Calculated properties

At the hybrid DFT (HSE06) level, In2SnSTe2 (P3m1) shows a DOS near EF (about ±0.2 eV) of 0.057 states/eV per atom.